Simulation summary

Ir2CoNi(100) slab [I-4m2, No. 119], slab thickness = 5.4 Å / HSE (remark: doubtful) / vacuum work function 4.97 eV
Au3Ag2 [P4/m], (110) surface, 9.0 Å film / HSE (remark: doubtful) / vacuum work function 4.47 eV
Nb2O3 [C2/c], (100) surface, 8.2 Å film / r2SCAN+D3(BJ)-ATM / vacuum work function 4.17 eV
YbRu2Si2, slab cut parallel to the (100) plane, thickness ≈ 8 Å, Au substituted for the outermost Ru / HSE / vacuum work function 4.22 eV
TiNi3Zn2(110) slab [P4/mmm, No. 123], slab thickness = 5.8 Å / GGA-PBEsol / vacuum work function 4.42 eV
Ti2WAl(110) slab [P4/mmm, No. 123], slab thickness = 4.6 Å / rMS-RPBEl / vacuum work function 4.28 eV
PtV2Te6, Sb(Te) (next to 1 Pt and 2 V) in a sheet, on 1 of 18 sublattice sites / TM / vacuum work function 4.93 eV
HfPdGa2(100) slab [Pnma, No. 62], slab thickness = 16.3 Å / r²SCAN / vacuum work function 4.25 eV
Ag3Sn(100) slab [Imm2, No. 44], slab thickness = 4.7 Å / LDA (remark: doubtful) / vacuum work function 4.51 eV
LaIrPdGa2 [P4/nmm], (100) surface, 4.3 Å film / GGA-PBEsol / vacuum work function 3.48 eV
Ir2Rh3 [P21/m], (010) surface, 5.7 Å film / TM / vacuum work function 5.16 eV
FeTi2Si2 [C2/m], (010) surface, 5.6 Å film / r2SCAN+rVV10 / vacuum work function 4.42 eV
IrRhAl2(110) slab [Fm-3m, No. 225], slab thickness = 4.2 Å / BEEF-vdW (remark: doubtful) / vacuum work function 5.12 eV
Mg4NiCu2(0001) slab [R-3m, No. 166], slab thickness = 14.0 Å / r²SCAN / vacuum work function 3.39 eV
Nb8Mn(100) slab [I4/mmm, No. 139], slab thickness = 19.3 Å / optPBE-vdW / vacuum work function 3.97 eV
Ca2Mg3Au2Ga(010) slab [Cm, No. 8], slab thickness = 6.5 Å / GGA-PBEsol / vacuum work function 3.32 eV